First-principles data

Formula; Symmetry; Case; Theory; Remark; Result
monoclinic BaLaMnF7; P21/c, #14; -; hybrid DFT (HSE06); the magnetic order is undecided; total magnetic moment per atom 0.50 μB/atom
(12-32)-oriented rhombohedral Mg5Nb3O12 surface; R3c, #161; -; DFT (PBEsol); -; surface energy per unit area 1.36 J/m^2
trigonal ZrSi2S6; P-3m1, #164; -; r2SCAN+rVV10; -; mean atomic volume 20.9 Å³/atom
CoPd5Si3; Amm2; (102) surface; DFT (r2SCAN); -; surface energy per unit area 1.49 J/m^2